{"formula": "Zr2SrSe4", "sg": "Cmcm", "xc": "r2SCAN+rVV10", "reflectance (450 nm) [%]": 29, "reflectance (550 nm) [%]": 28, "reflectance (633 nm) [%]": 29, "reflectance (650 nm) [%]": 29}
{"formula": "MgPd14Au", "sg": "Amm2", "xc": "r2SCAN meta-GGA", "energy of formation [eV/atom]": -0.13}